DFT results

crystal & symmetry & system & functional & remark & net magnetic moment of the vacancy supercell relative to the pristine supercell [μ_B] \\
\hline
La$_{8}$Sc$_{3}$Al$_{4}$HfO$_{24}$ & P4/m, no. 83 & neutral missing oxygen atom (v$_{O}$) & r2SCAN meta-GGA & - & 1.03 \\
Sc$_{3}$InO$_{6}$ & Ia$\bar{3}$, no. 206 & neutral missing oxygen atom (v$_{O}$) & r2SCAN meta-GGA & - & 0.00 \\
MgNi$_{2}$O$_{3}$ & P4/mmm, no. 123 & neutral missing nickel atom (v$_{Ni}$) & r2SCAN+U & - & 0.00 \\
Sr$_{4}$CuSbTe$_{3}$ & P6$_{3}$/mmc, no. 194 & neutral missing tellurium atom (v$_{Te}$) & r2SCAN+rVV10 & - & 0.00 \\
NaCa$_{3}$ZnAsSe$_{3}$ & P4/nmm, no. 129 & neutral missing selenium atom (v$_{Se}$) & r2SCAN+rVV10 & - & 0.00 \\
Sr$_{8}$SiBi$_{2}$Te$_{3}$ & C2, no. 5 & neutral missing tellurium atom (v$_{Te}$) & r2SCAN+rVV10 & - & 0.00 \\
Cs2Cd3S4 & Ibam & neutral Cd vacancy & r2SCAN+rVV10 & - & 0.00 \\
SbAsS$_{3}$ & P2$_{1}$/c, no. 14 & neutral missing antimony atom (v$_{Sb}$) & r2SCAN+rVV10 & - & 1 \\
Ag2GaO3 & P63/mcm & neutral O vacancy & r2SCAN meta-GGA & - & 2 \\
LiCdAl3As4 & P-43m & neutral Cd vacancy & r2SCAN+rVV10 & - & 0.00 \\
Ti7AgGa2 & P4/mmm & neutral Ti vacancy & DFT (PBEsol) & - & 0.00 \\
CaLa$_{2}$Co$_{2}$Si$_{3}$O$_{12}$ & I4$_{1}$/acd, no. 142 & neutral missing oxygen atom (v$_{O}$) & r2SCAN+U & - & 0.00 \\
Cu$_{2}$WTe$_{4}$ & P$\bar{4}$2c, no. 112 & neutral missing copper atom (v$_{Cu}$) & r2SCAN+rVV10 & - & 0.00 \\
ZrTeO$_{5}$ & P2$_{1}$/c, no. 14 & neutral missing oxygen atom (v$_{O}$) & r2SCAN meta-GGA & - & 0.00 \\
NbPtAl & F$\bar{4}$3m, no. 216 & neutral missing aluminum atom (v$_{Al}$) & r2SCAN meta-GGA & - & 1.69 \\
CsPdSe & P21/c & neutral Se vacancy & r2SCAN meta-GGA & - & 1.94 \\
Sr$_{4}$Al$_{2}$Sb$_{2}$Se$_{3}$ & R$\bar{3}$m, no. 166 & neutral missing selenium atom (v$_{Se}$) & r2SCAN meta-GGA & - & 0.00 \\
Sr$_{3}$BSbN$_{2}$ & Pm$\bar{3}$m, no. 221 & neutral missing nitrogen atom (v$_{N}$) & r2SCAN+rVV10 & unsure & 0.00 \\
NaSr$_{15}$Ir$_{8}$Ta$_{8}$O$_{48}$ & I$\bar{4}$, no. 82 & neutral missing oxygen atom (v$_{O}$) & r2SCAN meta-GGA & - & 0.88 \\
Y2CdSe4 & Imma & neutral Se vacancy & r2SCAN+rVV10 & - & 0.00 \\
Zr$_{4}$As$_{2}$O$_{13}$ & C2, no. 5 & neutral missing oxygen atom (v$_{O}$) & r2SCAN meta-GGA & - & 0.00 \\
Ca2HfZrO6 & R3 & neutral O vacancy & r2SCAN meta-GGA & - & 0.00 \\
MnSn$_{3}$O$_{8}$ & Cmmm, no. 65 & neutral missing oxygen atom (v$_{O}$) & r2SCAN+rVV10 & - & 0.00 \\
Hf3TiO2N4 & Ibca & neutral N vacancy & r2SCAN meta-GGA & - & 1 \\
Na$_{2}$HgCd$_{2}$Te$_{4}$ & C2/c, no. 15 & neutral missing cadmium atom (v$_{Cd}$) & r2SCAN meta-GGA & - & 0.00 \\
Sc$_{4}$Cu$_{3}$Ag & Im$\bar{3}$m, no. 229 & neutral missing copper atom (v$_{Cu}$) & r2SCAN meta-GGA & - & 0.00 \\
Ti11Mo5N15 & P4mm & neutral N vacancy & r2SCAN meta-GGA & - & 0.00 \\
HfCo$_{2}$Si$_{2}$ & I4/mmm, no. 139 & neutral missing cobalt atom (v$_{Co}$) & r2SCAN meta-GGA & - & 0.00 \\
Mn$_{3}$ScN$_{4}$ & Pm$\bar{3}$m, no. 221 & neutral missing nitrogen atom (v$_{N}$) & r2SCAN meta-GGA & - & 0.30 \\
BiBO$_{3}$ & P2$_{1}$/c, no. 14 & neutral missing oxygen atom (v$_{O}$) & r2SCAN meta-GGA & - & 0.00 \\
ZnTi$_{3}$N$_{4}$ & R3m, no. 160 & neutral missing zinc atom (v$_{Zn}$) & r2SCAN meta-GGA & - & 0.00 \\
beta-Nb$_{2}$C & - & neutral missing carbon atom (v$_{C}$) & r2SCAN meta-GGA & - & 0.00 \\